* HfGaAl(100) surface (space group P4/nmm, No. 129), 9.6 Å thick film: DFT (r2SCAN) mean distance to the nearest neighbour 2.671 Å, distance between the film's outermost nuclei 8.123 Å, shortest distance between two atoms 2.639 Å
* SnO2(001) surface (space group Pnma, No. 62), 16.9 Å thick film: hybrid DFT (HSE06) mean distance to the nearest neighbour 2.051 Å, distance between the film's outermost nuclei 16.51 Å, shortest distance between two atoms 1.947 Å
* Fe2Ge(101) surface (space group I4/mmm, No. 139), 11.3 Å thick film: DFT (r2SCAN) mean distance to the nearest neighbour 2.466 Å, distance between the film's outermost nuclei 10.10 Å, shortest distance between two atoms 2.383 Å
* ScNiCu(110) surface (space group I4mm, No. 107), 9.0 Å thick film: DFT (r2SCAN) mean distance to the nearest neighbour 2.470 Å, distance between the film's outermost nuclei 7.087 Å, shortest distance between two atoms 2.400 Å
* Ga2AlN2P (space group Imm2), (100) surface, 6.8 Å film: hybrid DFT (HSE06) mean distance to the nearest neighbour 1.932 Å, distance between the film's outermost nuclei 6.198 Å, shortest distance between two atoms 1.790 Å
* Ca2CuAl3(10-10) surface (space group P63/mmc, No. 194), 14.5 Å thick film: DFT (r2SCAN) mean distance to the nearest neighbour 2.847 Å, distance between the film's outermost nuclei 13.29 Å, shortest distance between two atoms 2.646 Å
* ZrTe (space group P4/nmm, No. 129), two-dimensional crystal, 3 monolayers: r2SCAN+D3(BJ) mean distance to the nearest neighbour 2.940 Å, height between the outermost atoms 18.39 Å, mean spacing of the layers 7.064 Å
* Sb4S3Se3 (space group Pmc21, No. 26), two-dimensional crystal, 2 monolayers: r2SCAN+D3(BJ) mean distance to the nearest neighbour 2.577 Å, height between the outermost atoms 10.79 Å, mean spacing of the layers 5.832 Å
* PdAu2Zn2(10-11) surface (space group R-3m, No. 166), 10.8 Å thick film: DFT (r2SCAN) mean distance to the nearest neighbour 2.588 Å, distance between the film's outermost nuclei 9.775 Å, shortest distance between two atoms 2.540 Å
* Nb6Mn7(10-11) surface (space group R-3m, No. 166), 8.2 Å thick film: DFT (PBEsol) mean distance to the nearest neighbour 2.498 Å, distance between the film's outermost nuclei 7.706 Å, shortest distance between two atoms 2.309 Å
* GaAl4N5(110) surface (space group I4/m, No. 87), 9.1 Å thick film: hybrid DFT (HSE06) mean distance to the nearest neighbour 1.893 Å, distance between the film's outermost nuclei 9.047 Å, shortest distance between two atoms 1.845 Å
* Ga5P3Sb2(100) surface (space group Imm2, No. 44), 8.1 Å thick film: hybrid DFT (HSE06) mean distance to the nearest neighbour 2.403 Å, distance between the film's outermost nuclei 7.054 Å, shortest distance between two atoms 2.334 Å
* HfGeO4(100) surface (space group I41/amd, No. 141), 10.0 Å thick film: hybrid DFT (HSE06) mean distance to the nearest neighbour 1.807 Å, distance between the film's outermost nuclei 9.084 Å, shortest distance between two atoms 1.730 Å
* Pt5Ag6, (100) slab, around 9 Å thick, {211} surface in the parent cubic setting, substitutional Au on the outermost Pt sites: DFT (PBEsol) mean distance to the nearest neighbour 2.757 Å, height between the outermost atoms 8.197 Å, distance from a replaced site to the nearest atom of the rest of the film 2.754 Å
* ScAl2 (space group P6/mmm), (11-20) surface, 6.7 Å film: DFT (r2SCAN) mean distance to the nearest neighbour 2.744 Å, distance between the film's outermost nuclei 4.677 Å, shortest distance between two atoms 2.600 Å
* HfZrSbAs (space group P-3m1), (11-20) surface, 7.7 Å film: DFT (r2SCAN) mean distance to the nearest neighbour 2.671 Å, distance between the film's outermost nuclei 6.341 Å, shortest distance between two atoms 2.567 Å
* Au5Cu(010) surface (space group Amm2, No. 38), 5.7 Å thick film: DFT (r2SCAN) mean distance to the nearest neighbour 2.622 Å, distance between the film's outermost nuclei 6.378 Å, shortest distance between two atoms 2.481 Å
* CuBiO2(010) surface (space group C2/m, No. 12), 5.4 Å thick film: hybrid DFT (HSE06) mean distance to the nearest neighbour 1.869 Å, distance between the film's outermost nuclei 3.473 Å, shortest distance between two atoms 1.794 Å
* VW5Mo6(001) surface (space group Immm, No. 71), 19.9 Å thick film: DFT (r2SCAN) mean distance to the nearest neighbour 2.684 Å, distance between the film's outermost nuclei 17.70 Å, shortest distance between two atoms 2.607 Å
* WMo2AlN4(11-20) surface (space group P3m1, No. 156), 5.9 Å thick film: DFT (r2SCAN) mean distance to the nearest neighbour 1.925 Å, distance between the film's outermost nuclei 4.935 Å, shortest distance between two atoms 1.813 Å
* LuScS2Br2 (space group Pmm2, No. 25), two-dimensional crystal, 2 monolayers: r2SCAN+D3(BJ) mean distance to the nearest neighbour 2.632 Å, height between the outermost atoms 13.99 Å, mean spacing of the layers 8.047 Å
* PtSbSe(010) surface (space group Pmn21, No. 31), 10.3 Å thick film: DFT (r2SCAN) mean distance to the nearest neighbour 2.531 Å, distance between the film's outermost nuclei 9.768 Å, shortest distance between two atoms 2.412 Å
* AgF2, (010) slab, around 11 angstroms thick, outermost fluorine swapped out for iodine: DFT (PBEsol) mean distance to the nearest neighbour 2.230 Å, height between the outermost atoms 12.36 Å, distance from a replaced site to the nearest atom of the rest of the film 2.620 Å
* Cs2PtHgBr6(100) surface (space group I4/mmm, No. 139), 3.9 Å thick film: DFT (r2SCAN) mean distance to the nearest neighbour 2.682 Å, distance between the film's outermost nuclei 3.510 Å, shortest distance between two atoms 2.449 Å
* Sc3SiTe2(010) surface (space group C2/m, No. 12), 18.0 Å thick film: DFT (r2SCAN) mean distance to the nearest neighbour 2.755 Å, distance between the film's outermost nuclei 16.49 Å, shortest distance between two atoms 2.665 Å
* pseudobrookite-type Sc2TiO5(010) surface, 10.2 Å thick film: hybrid DFT (HSE06) mean distance to the nearest neighbour 1.931 Å, distance between the film's outermost nuclei 9.167 Å, shortest distance between two atoms 1.761 Å
* Ca2Mg3Au2Ga(010) surface (space group Cm, No. 8), 4.4 Å thick film: DFT (r2SCAN) mean distance to the nearest neighbour 2.718 Å, distance between the film's outermost nuclei 2.526 Å, shortest distance between two atoms 2.582 Å
* In3Al2Sb5(100) surface (space group I-4m2, No. 119), 9.0 Å thick film: hybrid DFT (HSE06) mean distance to the nearest neighbour 2.740 Å, distance between the film's outermost nuclei 7.660 Å, shortest distance between two atoms 2.641 Å
* Fe2Pt5Ni3(101) surface (space group P4/mmm, No. 123), 10.6 Å thick film: DFT (r2SCAN) mean distance to the nearest neighbour 2.554 Å, distance between the film's outermost nuclei 9.953 Å, shortest distance between two atoms 2.428 Å
* NdTlSe2 (space group R-3m), (11-20) surface, 4.2 Å film: DFT (PBEsol) (remark: not the ground state) mean distance to the nearest neighbour 2.841 Å, distance between the film's outermost nuclei 2.114 Å, shortest distance between two atoms 2.776 Å
* Y2SnC(10-10) surface (space group P63/mmc, No. 194), 15.5 Å thick film: DFT (r2SCAN) mean distance to the nearest neighbour 2.615 Å, distance between the film's outermost nuclei 14.34 Å, shortest distance between two atoms 2.343 Å
* RbZnInAs2 (space group C2/m), (100) surface, 13.5 Å film: hybrid DFT (HSE06) mean distance to the nearest neighbour 2.777 Å, distance between the film's outermost nuclei 11.77 Å, shortest distance between two atoms 2.576 Å